Zr2BAs (Cmcm); DFT-r2SCAN; lattice constant a: 3.710 Å; lattice constant b: 20.78 Å; lattice constant c: 3.512 Å; density: 6.578 g/cm³; mean distance to the nearest neighbour: 2.505 Å
monoclinic Mg3WN4 (C2/m), +1% (001) biaxial strain; DFT-r2SCAN; calculated band gap: 2.3 eV
monoclinic Cd3PCl3 (Pm), same cell size and shape as Cd3AsCl3; DFT-PBEsol; shear modulus (Hill average): 8.29 GPa; Young's modulus (Hill average): 21.40 GPa; Poisson's ratio (Hill average): 0.291; longitudinal speed of sound in a polycrystal: 2.798 km/s; transverse speed of sound in a polycrystal: 1.518 km/s
rhombohedral K2BaSnI6 (R3); DFT-HSE06; calculated band gap: 3.6 eV
cubic Co7In (Fm-3m), pressurized to 7.5 GPa; DFT (LDA); density of states within about 0.2 eV of the Fermi level: 1.595 states/eV per atom; spin polarisation near the Fermi level: -61.54 %; largest spin moment on one atom: 1.409 μB
trigonal Zr2SnS6 (P-3m1), -3.6% biaxial (0001) strain at constant perpendicular cell length; HSE06+D3; calculated smallest direct gap: 2.131 eV; hole mass (harmonic mean over directions): 0.382 m_e; energy relative to the unstrained cell: 34.04 meV/atom; mean in-plane stress, positive in tension: -6.903 GPa
monoclinic CH3BCl5NSi (P21/m); PBEsol+D3(BJ); hole mass (harmonic mean over directions): 3.035 m_e
tetragonal CoGaGe (P4/nmm), +2.4% biaxial (001) strain at constant perpendicular cell length; rMS-RPBEl; magnetic moment: 0.2 μB per atom
Al2In2NPAs2 (Aem2); DFT-PBEsol; volume: 21 Å³ per atom
tetragonal Ir2Ni3 (I4/mmm); MN15-L; density of states within about 0.2 eV of the Fermi level: 1.463 states/eV per atom
tetragonal SnPtS4 (I41md); PET-MAD-S 1.6 (machine-learned potential); volume: 21 Å³ per atom
Mo4IrRhCu2 (P4/mmm), -4.5% biaxial strain in the (001) plane; DFT-r2SCAN; lattice constant a: 3.549 Å; lattice constant c: 8.545 Å; density: 12.44 g/cm³; mean distance to the nearest neighbour: 2.509 Å; shortest distance from Rh to its first shell of neighbours: 2.509 Å; longest distance from Rh to its first shell of neighbours: 2.777 Å
hexagonal ordered Rb2K0.5Na0.5As (P-6m2); PET-OMAD-S (machine-learned potential); lowest optical phonon at the zone centre (negative if imaginary): 43.92 cm⁻¹
monoclinic AlNbO4 (C2/m), +1.5% uniaxial strain along [010], other dimensions held; DFT-HSE06 (remark: doubtful); hole mass (harmonic mean over directions): 2.949 m_e
tetragonal Pb2CuO2Cl2 (I4/mmm); r²SCAN+rVV10; density: 7.696 g/cm³; mean distance to the nearest neighbour: 2.421 Å; lattice constant a: 3.965 Å; lattice constant c: 15.94 Å; mean distance from the Pb site to its 4 nearest neighbours: 2.620 Å
hexagonal PtMo2Se2Te4 (P-6m2), +2% biaxial (0001) strain at constant perpendicular cell length; DFT-HSE06; density of states within about 0.2 eV of the Fermi level: 0.235 states/eV per atom